{"formula": "monoclinic HgTeSeS", "sg": "C2/m", "xc": "LDA", "remark": "doubtful: it includes the strain energy of another functional's geometry", "formation energy referenced to the C2/m phases of HgTeSe2 and HgTeS2 [meV atom⁻¹]": 4.512}